When N on the O site neighboring Zr on the La site (NO–ZrLa) in hexagonal La₂O₃ (charge 0, on the O site with 4 La at 2.37 to 2.45 Å, atom: O with 1 Zr at 2.05 Å and 3 La at 2.46 to 2.61 Å, 2.0 Å from the defect) is calculated with PBEsol ΔSCF on r²SCAN geometries (remark: such values missed their lab check), the O 1s BE shift referenced to the same crystallographic site in the pristine host is 0.40 eV and the O 1s binding energy minus its site-averaged value in the defect-free lattice is 0.53 eV.
When an O atom (in CH5O3Si; bonded to O and Si) of the adsorbed product of the step O-SiH2Me* + O3 → O-SiHMe(OOOH)* (earlier: SiH3Me binds at O-H and loses H as H2) on (101)-oriented α-cristobalite SiO₂ with a single-silanol surface concentration of 4.9 × 10¹⁴ cm⁻² (coverage 0.61 × 10¹⁴ cm⁻²) is calculated with r²SCAN ΔSCF on r²SCAN+rVV10 geometries (remark: not checked against measurements; the product may have lower forms), the O 1s BE shift (reference: O attached to O in O₃ vapor) is -3.15 eV, the initial-state component of the O 1s binding-energy shift with respect to O bonded to one other O in the free O₃ molecule is -1.62 eV and the final-state term of the O 1s CLS (ref. O bound to O in gas-phase O₃) is -1.53 eV.